Simulation summary

When gaseous HfBr3 (name: hafnium tribromide) is calculated with ωB97M-V without VV10//ωB97X-D3(BJ) (remark: not checked against measurements), the rotationally averaged electronic polarisability in the static limit is 15.9 Å3. We ran ωB97M-V without VV10//ωB97X-D3(BJ) on gaseous In(SiH3)2 (name: bis(silyl)indium) (remark: not checked against measurements) and found that its rotationally averaged electronic polarisability in the static limit is 17.8 Å3. We ran ωB97M-V without VV10//ωB97X-D3(BJ) on gaseous Co(acac)3 (name: tris(acetylacetonato)cobalt) (remark: not checked against measurements) and found that its rotationally averaged electronic polarisability in the static limit is 36.4 Å3. When gaseous GaI2 (name: gallium diiodide) is calculated with ωB97M-V without VV10//ωB97X-D3(BJ) (remark: not checked against measurements), the rotationally averaged electronic polarisability in the static limit is 16.3 Å3. We ran ωB97M-V without VV10//ωB97X-D3(BJ) on gaseous IrMeCl (name: chloro(methyl)iridium) (remark: not checked against measurements; a ground state's spin is unsure) and found that its rotationally averaged electronic polarisability in the static limit is 10.5 Å3. When gaseous SbCl2(SH) (name: dichloro(sulfanyl)antimony) is calculated with ωB97M-V without VV10//ωB97X-D3(BJ) (remark: not checked against measurements), the rotationally averaged electronic polarisability in the static limit is 13.6 Å3. When gaseous V(NH2)3 (name: triamidovanadium) is calculated with ωB97M-V without VV10//ωB97X-D3(BJ) (remark: not checked against measurements), the rotationally averaged electronic polarisability in the static limit is 10.1 Å3. When gaseous W(NH3) (name: amminetungsten) is calculated with ωB97M-V without VV10//ωB97X-D3(BJ) (remark: not checked against measurements), the rotationally averaged electronic polarisability in the static limit is 15.9 Å3.